Calculated properties

double-layer MoSSe with AbA BcB stacking order and Se-terminated outer surfaces (planes Se, Mo, S, S, Mo, Se) (anion sites in capitals, lowest plane first, at a biaxial strain of -4%) was studied in HSE06 on r²SCAN+rVV10 geometries (remark: not checked against measurements), where its splitting between the two highest valence bands at K equals 52 meV and its ΔV (electrostatic potential averaged over atomic sites, top layer − bottom layer) equals -48.4 mV.